Computed values

| compound | space group | functional | lowest ω_opt(Γ) (< 0 if imaginary) [1/cm] |
|---|---|---|---|
| HgTiO2Cl2 | Pmm2, No. 25 | PBE+D3(BJ) | -118.0 |